Simulation summary

1. monoclinic HfMg2O4 (space group C2/m), Mg-on-Hf antisite defect (Mg(Hf)), growth conditions most conducive to defect formation: r2SCAN with HSE06 band edges (remark: further charges may be stable) defect formation energy ΔHD,q (q = -1, EF = EV) 4.43 eV, defect formation energy ΔHD,q (q = -2, EF = EV) 6.44 eV
2. amorphous As–Sb–Te (7 at.% As, 7 at.% Sb and 86 at.% Te): r2SCAN with HSE06's shift calculated optical band gap (Tauc) 0.687 eV
3. amorphous Si0.782B0.08N0.138:H (13 at.% H, 2.071 g/cm3): r2SCAN (remark: a learned potential made the glass) static dielectric constant ε0 14.149
4. WNi8Pt3 (space group Pm): r2SCAN W-site field-gradient asymmetry parameter 0.33
5. FeRhPd6 (space group P4/mmm): r2SCAN+SOC local orbital moment on Fe for spin quantisation along the c axis 0.055 Bohr magnetons, local orbital moment on Rh for spin quantisation along the c axis 0.130 Bohr magnetons, μ_orb of Fe (spins ∥ a) 0.068 Bohr magnetons, μ_orb of Rh (spins ∥ a) 0.160 Bohr magnetons
6. cubic Mn6Mg4BaO15 (space group Im-3m): r2SCAN magnetic Curie temperature 301 K, magnetic transition temperature (MFA) 532 K, paramagnetic Curie temperature θp 532 K, spin-wave exchange stiffness D 100 meV Å², magnetic exchange stiffness (Aex) 3.1 pJ/m
7. monoclinic NpLi2K2S4 (space group C2/m): r2SCAN band center ε_3p − E_VBM of occupied K states -13.51 eV, band center ε_5f − E_VBM of occupied Np states -0.72 eV
8. monoclinic CuFe2F8·2H2O (space group C2/c): r2SCAN+U electron effective mass for density of states calculations 10 mₑ, conduction-band effective DOS at 300 K 8.3e+20 per cm³, ΔE to next CB (same spin) 0.37 eV, effective hole mass for density of states calculations 21 mₑ, effective density of states in the valence band at 300 K 2.5e+21 per cm³, splitting between the top valence band and the next same-spin band 0.20 eV